Within r2SCAN ΔSCF on r2SCAN+rVV10 geometries, a C atom (in C2HF3O2; bonded to 3 F and C) of reacted CF3COOH (inserted into a surface Si-Si bond) on Si(100)-(2×1) with every dimer capped by one OH and one H, the OH groups aligned on one side of the row (coverage 0.85 × 10¹⁴ cm⁻²) (remark: not checked against measurements; other products may be lower; less sure, as electrons probably drifted into a level that the hole pulls down) is found to have a C 1s binding energy shift relative to C bonded to 3 F and C in gas-phase CF3COOH of -2.51 eV and a C 1s BE shift due to final-state effects (ref. C bound to 3 F and C in CF3COOH vapour) of -1.83 eV.
The ligand transfer F* + AlCl(CH3)2 → Cl* + AlF(CH3)2, which hands Cl to a top Hf atom (originally bonded to 6 F) on HfF4(100) facet (1.52 nm² slab cell) was studied in RPBE//r2SCAN+rVV10 (remark: not checked against measurements), where its energy of adsorption before the reaction step (negative if bound) equals -0.30 eV, its net reaction energy including product desorption, relative to the separated reactants equals 0.15 eV, its E(adsorbed products) − E(separated reactants) equals -0.31 eV and its desorption energy (E_des) of the gas-phase product equals 0.46 eV.